Calculated properties

## In4Al3N2Sb5 in R3m
HSE06 hybrid DFT results
volume: 26.5 Å³/atom